formula  symmetry  system  theory  surface energy [J/m²]
PbGe7  P-43m  (310)-oriented surface  DFT (LDA)  0.87
α-Sr2CuB2O6  -  (20-1)-oriented surface  r²SCAN+U  0.76
Sc3CuO  Cmcm  (010) surface  DFT (r2SCAN)  1.47
ErB2C2  P4/mbm  (112)-oriented surface  DFT (r2SCAN)  1.93